Computed values

Task: estimate the DFT-HSE06 result for the (110) surface of AgCd2AlSe4 (I-42m) (ending in AgAlSe2 over Se, from the bulk band edges).
Answer: electron affinity χ 4.43 eV

Q: What does DFT-HSE06 give for the (11-1) facet of AlCuSSe (Cc) (terminated by S over Al, from the bulk band edges)?
A: The electron affinity χ is 3.43 eV.

Task: estimate the DFT-HSE06 result for the (11-20) facet of Ca$_3$O$_6$W (R-3) (terminated by half a layer of O over 2 Ca, 2 O and Ca, from the bulk band edges).
Answer: electron affinity χ 0.94 eV

Task: estimate the DFT-r2SCAN result for the (001) facet of B$_8$Bi$_2$O$_{15}$ (P-1) (terminated by O over BiB$_2$O$_2$, from the bulk band edges).
Answer: electron affinity χ 0.36 eV

Q: What does r²SCAN+rVV10 give for the (0001) facet of Ga$_2$Mg$_2$S$_4$Se (P-3m1) (terminated by S over Ga, from the bulk band edges)?
A: The electron affinity χ is 4.19 eV.

Q: What does DFT-r2SCAN give for the (21-34) facet of O$_{12}$TeY$_6$ (R-3) (terminated by Y$_2$O$_3$ over Y$_2$TeO$_6$, from the bulk band edges)?
A: The electron affinity χ is 1.96 eV.

Task: estimate the DFT-r2SCAN result for the (131) surface of Mg6SeS5 (C2/m) (ending in Mg6SeS5 over Mg6SeS5, from the bulk band edges).
Answer: electron affinity χ 2.22 eV

Q: What does DFT-HSE06 give for the (010) facet of ordered W$_{0.5}$Mo$_{0.5}$O$_3$ (Amm2) (terminated by half a layer of O over WMoO$_2$, from the bulk band edges)?
A: The electron affinity χ is 6.01 eV.

Q: What does DFT-HSE06 give for the (001) facet of Ca$_3$MgTe$_4$ (P4/mmm) (terminated by MgTe over CaTe, from the bulk band edges)?
A: The electron affinity χ is 3.65 eV.

Task: estimate the DFT-r2SCAN result for the (101) surface of VO(AsO4) (Pnma) (ending in O over V, from the bulk band edges).
Answer: electron affinity χ 6.31 eV

Q: What does DFT-HSE06 give for the (211) facet of CsHS (I4/m) (terminated by H over Cs$_2$S$_2$, from the bulk band edges)?
A: The electron affinity χ is 0.54 eV.

Task: estimate the r²SCAN+rVV10 result for the (40-1) surface of In2Se5 (C2/m) (ending in Se over Se and In, from the bulk band edges).
Answer: electron affinity χ 4.74 eV